{"compound": "RuSi", "space_group": "Pm-3m", "system": "interstitial Br, another low site, Br takes a site of Si and pushes that atom out, Br next to 8 Ru and 7 Si, host Si displaced off the lattice sites, 0.13 Å from the nearest ideal Si site", "method": "PBEsol on rescaled r2SCAN geometries", "remark": "not checked against measurements; the small cell strains the interstitial, raising its energy", "relative energy (above r2SCAN's most stable site, which has Br next to 2 Si and 4 Ru, host Si displaced off the lattice sites; without zero-point energy) [eV]": 0.08}
{"compound": "ruthenia", "space_group": "P42/mnm", "system": "F interstitial, another low-energy site, F coordinated by 1 Ru and 6 O, 1.47 Å from the closest ideal O lattice site", "method": "r2SCAN meta-GGA", "remark": "not checked against measurements; run without spin, though r2SCAN would give the crystal moments", "relative energy (above r2SCAN's most stable site, which has F next to 3 Ru and 4 O, host O displaced off the lattice sites; without zero-point energy) [eV]": 0.15}
{"compound": "rhodium aluminide", "space_group": "Pm-3m", "system": "He interstitial, alternative low-energy site, He coordinated by 1 Al, 1.05 Å from the nearest ideal Al position", "method": "r2SCAN meta-GGA", "remark": "not checked against measurements", "relative energy (above r2SCAN's most stable site, which has He next to 1 Al and 1 Rh; without zero-point energy) [eV]": 0.02}
{"compound": "titanium diboride", "space_group": "P6/mmm", "system": "C interstitial, additional low-energy C_i geometry, neighbours B ×2 and Ti ×3, nearest pristine-lattice B site at 1.61 Å", "method": "RPBE on rescaled r2SCAN geometries", "remark": "not checked against measurements", "relative energy (above r2SCAN's most stable site, which has C next to 2 B, host B displaced off the lattice sites; without zero-point energy) [eV]": 0.09}